DFT results

Compound	Space group	Theory	net magnetic moment μ [μ_B/atom]
delafossite AgFeO2	R-3m	r²SCAN+U	0.0
InAlS₂	I4/mcm	r²SCAN+rVV10	0.0
MgCdSe2	P-4m2	r2SCAN meta-GGA	0.0
KTa(BO₃)₂	Pa3̄	r2SCAN meta-GGA	0.0
Li6LuN3	R-3m	HSE06 hybrid DFT	0.0
theta-aluminium oxide	C2/m	r2SCAN meta-GGA	0.0
Bi3Ga4S4	P312	rev-vdW-DF2	0.0
Y₂Mo₃O₁₂ (yttrium molybdate)	C2/c	HSE06 hybrid DFT	0.0
PbSb2Te4	R-3m	r²SCAN+rVV10	0.0
Sr₃IrO₆	R3̄c	r2SCAN meta-GGA	0.0
Ta₂Ru₃Te	I4/mmm	r2SCAN meta-GGA	0.0
NbMo₂Si₆	C222	r2SCAN meta-GGA	0.0
BaGe₃	P6₃/mmc	r²SCAN+rVV10	0.0
CaPtSn	P6̄2m	r2SCAN meta-GGA	0.0
Bi₂O₂(SO₄)	C2/c	HSE06 hybrid DFT	0.0
zinc orthosilicate-III	-	HSE06 hybrid DFT	0.0
V₂W₁₅In₂	P4/mmm	r2SCAN meta-GGA	0.0
TiNb₁₅Co₁₆Ge₁₂Si₄	I4̄3m	r2SCAN meta-GGA	0.0
Ga₂₀Sn₄TeO₄₀	C2/m	r²SCANh	0.0
MnAl2O4 spinel	Fd-3m	r²SCAN+U+rVV10	0.0
RaBaAlNbO₆	F4̄3m	r2SCAN meta-GGA	0.0
Bi6Al5IrW6O36	P321	r2SCAN meta-GGA	0.0
tetragonal lanthanum orthovanadate	I4₁/amd	PBE0	0.0
NiGe₂O₆	P4₂/mnm	r2SCAN meta-GGA	0.0